Calculated properties

Compound	Space group	Theory	Remark	net spin moment [μB per atom]
orthorhombic cesium praseodymium zinc telluride (CsPrZnTe3)	Cmcm	r²SCAN+rVV10	4f moments left out	0.00
rhombohedral cobalt tin telluride (Co2Sn3Te3)	R-3	r²SCAN	-	0.00
alpha-potassium gadolinium tungstate	-	r²SCAN	the magnetic order is undecided	0.00
monoclinic gallium selenide (Ga2Se5)	C2	r²SCAN+rVV10	-	0.00
monoclinic yttrium uranium oxide (Y3U2O10)	C2/m	r²SCAN	the magnetic order is undecided	0.07
monoclinic Cd7Cs8F48FeIn8	Cm	r²SCAN	the magnetic order is undecided	0.06
orthorhombic dysprosium iron nitride (Dy2FeN3)	Immm	r²SCAN+U	4f moments left out	0.00
tetragonal intermetallic ScRh4Cd3	I4/mmm	r²SCAN	-	0.00
tetragonal intermetallic Ta4Ir	I4/m	r²SCAN	-	0.00
BaSm2Mo4O16	C2/c	HSE	4f moments left out	0.00
tetragonal Ag3Al8Cu4Te16Tl	I-4	HSEsol	-	0.00
orthorhombic intermetallic LaPd2Zn	Pnma	r²SCAN	-	0.00
tetragonal mercury zinc telluride (Hg3ZnTe4)	I-42m	HSE06+D3	-	0.00
hexagonal intermetallic Ho5Tl3	P63/mcm	r²SCAN	4f moments left out	0.00
CaBe15Si16As32	I-4	r²SCANh	-	0.00
Mg3Si2Se6	P-31c	r²SCAN+rVV10	-	0.00